Simulation summary

Formula & System & Functional & Remark & Reaction enthalpy at 298 K [eV] \\
\hline
reaction MoCp(CO)2(NO)(g) → Mo(s) + 3/2 C2H2(g) + HCN(g) + 3 CO(g) + 1/2 H2(g) & - & ωB97M-V with measured sublimation enthalpies & this method missed its lab check & 3.17 \\
the reaction Ru(PhEt)(chd)(g) + 5 CH3CH2OH(g) → Ru(s) + 5 CH3CHO(g) + 7 C2H4(g) & PhEt: ethylbenzene, chd: 1,3-cyclohexadiene & ωB97M-V with measured sublimation enthalpies & this method missed its lab check & 5.01 \\
reaction Rh(C2H4)2(acac)(g) → Rh(s) + CH2CO(g) + 2 C2H4(g) + C2H2(g) + CO(g) + 3/2 H2(g) & acac: acetylacetonate & ωB97M-V with measured sublimation enthalpies & this method missed its lab check & 4.22 \\
reaction Ir(acac)3(g) + 9/8 AlH3(N(CH3)3)(g) → Ir(s) + 9/8 AlH2(acac)(g) + 15/4 CH3CHO(g) + 33/16 C2H4(g) + 9/8 HCN(g) & acac: acetylacetonate & ωB97M(2) with measured sublimation enthalpies & the same calculation in ωB97M-V missed its lab check & 2.46 \\